Computed values

With ωB97M-V//r2SCAN+rVV10, we obtain for the reaction GeH4(g) + Cl* → GeH3* + HCl(g) (exchange with a surface group; the two bonds swap partners) at a surface Si atom on Si(001)-(2×1)-Cl surface (lateral cell area of 2.36 nm²) (remark: not checked against measurements; includes a rearrangement after desorption) an overall barrier height, largest energy difference between any state and a later, higher one, counting desorption of 1.94 eV.
With RPBE on rescaled rev-vdW-DF2 geometries, we obtain for N outdiffusion at θ-CuAl2(001) (Al termination) (1.4 N nm⁻², initial state: lowest-energy site 2.15–5 Å deep, final state: lowest-energy site ≤ 2.15 Å deep) (remark: not checked against measurements) an overall barrier height excluding zero-point energy of 1.15 eV.
With rev-vdW-DF2, we obtain for near-surface diffusion of N deeper into Ni/Si-terminated NiSi(111) (axes b < a < c, 1.3 N atoms/nm², from its most stable site up to 2.15 Å deep to that 2.15 to 4.3 Å deep) (remark: not checked against measurements; a whole plane shifted sideways, so it may depend on the slab's size) an overall barrier height excluding zero-point energy of 1.17 eV, a ZPE correction to E_a of -0.04 eV and a rate prefactor ν at 300 °C of 9.4e+12 s⁻¹.
Calculations on outward diffusion of N at the Ru(0001) surface (the most weakly bound atom of an adsorbed layer of 5.2 N atoms/nm² (3 per cell), with the others left on the surface, from its most stable site up to 2.15 Å deep to that on the surface) with BEEF-vdW on rescaled rev-vdW-DF2 geometries (remark: not checked against measurements) yield an overall barrier height excluding zero-point energy of 0.89 eV.
Calculations on the reaction O-H* + Hf(NMe2)4 → O-Hf(NMe2)3* + HNMe2 (first ligand exchange) on β-Si3N4(0001) terminated with 6.0 OH and 6.0 NH groups per nm² (lateral cell area of 1.50 nm²) with RPBE//r2SCAN+rVV10 (remark: r2SCAN+rVV10 missed its lab check on barriers; no saddle was found; the barrier from the intact adsorbed state is unknown) yield an overall barrier height, largest energy difference between any state and a later, higher one, counting desorption of 0.19 eV.
With r2SCAN+rVV10 on rescaled rev-vdW-DF2 geometries, we obtain for near-surface diffusion of H deeper into Al/Sc-terminated Al3Sc(111) (initial state: most stable surface site, final state: most stable subsurface site down to 2.15 Å, moving atom: the most weakly adsorbed of 9 H per cell (10.3 nm⁻²), others remain adsorbed) (remark: not checked against measurements; the saddle leads to a state with another adatom moved) an overall barrier height excluding zero-point energy of 0.73 eV.
With BEEF-vdW on rescaled rev-vdW-DF2 geometries, we obtain for inward C diffusion at stepped Mo(321) (C areal density 1.8 nm⁻², from the energetically preferred site in the top 2.15 Å to that 2.15–4.3 Å below the surface) an overall barrier height excluding zero-point energy of 1.91 eV.
With RPBE//r2SCAN+rVV10, we obtain for the etch step *Zn + *OH + HI(g) → *Zn-I + H2O(g) (HI turning OH into H2O, with its I going to Zn) on a-InGaZnO4, surface OH number density = 6.9 per nm² (A = 1.16 nm² per surface cell) (remark: not checked against measurements; no saddle was found; one patch of a glass that a learned potential made; the barrier from the intact adsorbed state is unknown; the surface is metastable, as it has a lower form) a maximum energy climb along the path through desorption, from any state to a later one of 0.00 eV.
Calculations on the reaction O-H* + Ta(NMe2)5 → O-Ta(NMe2)4* + HNMe2 (first ligand exchange) on non-crystalline Ta2O5 with 4.7 surface OH per nm² (lateral cell area of 1.27 nm²) with rev-vdW-DF2//r2SCAN+rVV10 (remark: r2SCAN+rVV10 missed its lab check on barriers; no saddle was found; one patch of a glass that a learned potential made; the barrier from the intact adsorbed state is unknown) yield an overall barrier height, largest energy difference between any state and a later, higher one, counting desorption of 0.86 eV.
With RPBE//r2SCAN+rVV10, we obtain for the reaction O-H* + Hf(NEt2)4 → O-Hf(NEt2)3* + HNEt2 (first ligand exchange) on hydroxylated α-Al2O3(0001), with 15.3 bridging OH per nm² (1.37 nm² cell) (remark: r2SCAN+rVV10 missed its lab check on barriers; a higher saddle may lie on the way; includes a rearrangement after desorption) an overall barrier height, largest energy difference between any state and a later, higher one, counting desorption of 2.87 eV.
With rev-vdW-DF2, we obtain for outward diffusion of H at the Si-terminated Mo3Si(110) surface (1.5 H atoms/nm², from its most stable site up to 2.15 Å deep to that on the surface) (remark: not checked against measurements) an overall barrier height excluding zero-point energy of 0.13 eV, a ZPE correction to E_a of -0.05 eV and a rate prefactor ν at 300 °C of 1.1e+13 s⁻¹.
Calculations on inward migration of H at the Si-terminated t-MoSi2(112) surface (initial state: most stable surface site, final state: most stable subsurface site down to 2.15 Å, moving atom: the most weakly adsorbed of 8 H per cell (9.7 nm⁻²), others remain adsorbed) with RPBE on rescaled rev-vdW-DF2 geometries (remark: not checked against measurements) yield an overall barrier height excluding zero-point energy of 1.48 eV.
Calculations on the reaction AsH3(g) + Cl* → AsH2* + HCl(g) (exchange with a surface group; the two bonds swap partners) at a surface Ge atom next to Si on Cl-saturated Si(001)-(2×1) surface (lateral cell size 2.36 nm²) with rev-vdW-DF2//r2SCAN+rVV10 (remark: not checked against measurements; includes a rearrangement after desorption) yield a largest energy rise from any state to any later state along the reaction coordinate, including product desorption of 0.77 eV.
With rev-vdW-DF2, we obtain for H out-diffusion at the Rh(111) surface (1.8 H nm⁻², initial state: lowest-energy site 2.15–4.3 Å deep, final state: lowest-energy site ≤ 2.15 Å deep) an overall barrier height excluding zero-point energy of 0.47 eV, a ZPE correction to E_a of 0.09 eV and a rate prefactor ν at 300 °C of 6e+12 s⁻¹.
With HSE06-D3(BJ)//r2SCAN+rVV10, we obtain for the reaction O-H* + In(acac)3 → O-In(acac)2* + Hacac (first ligand exchange) on hydroxylated cubic bixbyite In2O3(111) with 3.4 bridging OH groups per nm² (lateral cell area of 1.78 nm²) (remark: r2SCAN+rVV10 missed its lab check on barriers) an overall barrier height, largest energy difference between any state and a later, higher one, counting desorption of 1.41 eV.
Calculations on B out-diffusion at the Ta(110) surface (1.6 B nm⁻², initial state: lowest-energy site 2.15–4.3 Å deep, final state: lowest-energy site ≤ 2.15 Å deep) with RPBE on rescaled rev-vdW-DF2 geometries (remark: not checked against measurements) yield an overall barrier height excluding zero-point energy of 1.34 eV.